{"compound": "trigonal AlB3N3P", "space_group": "P3m1", "method": "PET-OMAD-S+D3(BJ) (machine-learned potential)", "remark": "doubtful: it relaxed to a cell whose proportions differ from the given one's by over 8%", "lowest zone-center optical phonon frequency (negative if imaginary) [cm-1]": -62.04}
{"compound": "Nb2Zr2N3", "space_group": "I4/mmm", "system": "+3.6% uniaxial strain along [110], other dimensions held", "method": "LDA (VWN)", "calculated energy gap [eV]": 0.00}